Simulation summary

Q: What does r²SCAN give for AgHfZn₁₄ in Amm2?
A: The average partial charge on hafnium by Bader partitioning is 1.32 e, the average partial charge on silver by Bader partitioning is -0.42 e and the average partial charge on zinc by Bader partitioning is -0.06 e.

Task: estimate the r²SCAN result for CoNiSe₄ in P2₁/c.
Answer: average partial charge on nickel by Bader partitioning 0.61 e, average partial charge on cobalt by Bader partitioning 0.59 e and average partial charge on selenium by Bader partitioning -0.30 e

Task: estimate the r2SCAN+rVV10 result for C₂H₁₂N₆O₆S₂Zn in Fdd2.
Answer: average partial charge on zinc by Bader partitioning 1.37 e, average partial charge on carbon by Bader partitioning 1.85 e, average partial charge on oxygen by Bader partitioning -1.37 e, average partial charge on nitrogen by Bader partitioning -1.33 e, average partial charge on hydrogen by Bader partitioning 0.49 e and average partial charge on sulfur by Bader partitioning 2.59 e

Task: estimate the r²SCAN result for CoNi2Pd in R3m.
Answer: average partial charge on cobalt by Bader partitioning 0.15 e, average partial charge on nickel by Bader partitioning 0.02 e and average partial charge on palladium by Bader partitioning -0.20 e

Q: What does r²SCAN give for L10-ordered AuFe?
A: The average partial charge on iron by Bader partitioning is 0.67 e and the average partial charge on gold by Bader partitioning is -0.67 e.

Task: estimate the r2SCAN+U result for FeO₄Ru in P2₁/c.
Answer: average partial charge on iron by Bader partitioning 1.97 e, average partial charge on ruthenium by Bader partitioning 2.17 e and average partial charge on oxygen by Bader partitioning -1.03 e

Task: estimate the r2SCAN+U result for Mg2FePtO6 in R3.
Answer: average partial charge on magnesium by Bader partitioning 1.76 e, average partial charge on iron by Bader partitioning 1.94 e, average partial charge on platinum by Bader partitioning 1.74 e and average partial charge on oxygen by Bader partitioning -1.20 e

Task: estimate the r²SCAN result for CsF₁₂K₄Pd₃ in Im3̄.
Answer: average partial charge on cesium by Bader partitioning 0.93 e, average partial charge on potassium by Bader partitioning 0.90 e, average partial charge on palladium by Bader partitioning 1.26 e and average partial charge on fluorine by Bader partitioning -0.69 e

Q: What does r²SCAN give for La2CuInS5 in Cmc21?
A: The average partial charge on lanthanum by Bader partitioning is 1.91 e, the average partial charge on copper by Bader partitioning is 0.49 e, the average partial charge on indium by Bader partitioning is 1.41 e and the average partial charge on sulfur by Bader partitioning is -1.14 e.

Q: What does r2SCAN+rVV10 give for TlBa2SbS5 in Cmc21?
A: The average partial charge on thallium by Bader partitioning is 0.88 e, the average partial charge on barium by Bader partitioning is 1.50 e, the average partial charge on antimony by Bader partitioning is 1.25 e and the average partial charge on sulfur by Bader partitioning is -1.03 e.

Q: What does r²SCAN give for Fe₈WZr₃ in R3m?
A: The average partial charge on zirconium by Bader partitioning is 1.40 e, the average partial charge on tungsten by Bader partitioning is -0.28 e and the average partial charge on iron by Bader partitioning is -0.49 e.

Q: What does r2SCAN+U give for BaCr₂O₈Pa in P1̄?
A: The average partial charge on barium by Bader partitioning is 1.68 e, the average partial charge on chromium by Bader partitioning is 2.06 e, the average partial charge on protactinium by Bader partitioning is 3.03 e and the average partial charge on oxygen by Bader partitioning is -1.10 e.

Task: estimate the r²SCAN result for Y4Rh2CuGa in P4/mmm.
Answer: average partial charge on yttrium by Bader partitioning 1.57 e, average partial charge on rhodium by Bader partitioning -1.96 e, average partial charge on copper by Bader partitioning -1.18 e and average partial charge on gallium by Bader partitioning -1.20 e

Task: estimate the r²SCAN result for Ag₃AlZn₇ in P3m1.
Answer: average partial charge on silver by Bader partitioning -0.29 e, average partial charge on zinc by Bader partitioning 0.00 e and average partial charge on aluminum by Bader partitioning 0.89 e

Q: What does r²SCAN give for NiIr2Zn8 in Immm?
A: The average partial charge on nickel by Bader partitioning is -0.27 e, the average partial charge on iridium by Bader partitioning is -1.12 e and the average partial charge on zinc by Bader partitioning is 0.31 e.

Q: What does r²SCAN give for CsIrOsP₂ in I4̄m2?
A: The average partial charge on cesium by Bader partitioning is 0.76 e, the average partial charge on osmium by Bader partitioning is -0.02 e, the average partial charge on iridium by Bader partitioning is -0.36 e and the average partial charge on phosphorus by Bader partitioning is -0.19 e.